First-principles data

compound	symmetry	system	theory	remark	result
AlCo2O4	Imma	neutral Va_O, O-rich regime	r2SCAN	-	formation energy 4.78 eV
Pd2AgSe3	P-3m1	-	r2SCAN+rVV10	with most of the surface rearranged	elongation of the equilibrium shape 1; flatness of the equilibrium shape 1.81; share of the equilibrium shape on its main form of face 35 %; mean surface energy of the equilibrium shape 0.76 J/m²; formation energy of a 5 nm particle -0.185 eV per atom; sphericity of the equilibrium shape 0.90
Zr8C4O3	R-3m	-	LDA	-	bulk modulus 214 GPa
Mo2NiB2	Immm	-	PBEsol	-	magnetic moment 0.00 μB per atom